Computed values

monoclinic magnesium nickel hydride(20$\bar{1}$) slab, without spin polarization
functional: r²SCAN
surface energy per unit area: 0.78 J/m²

AgMg2AlSe4 (Pmn21), (110) surface
functional: r²SCAN
surface energy per unit area: 0.38 J/m²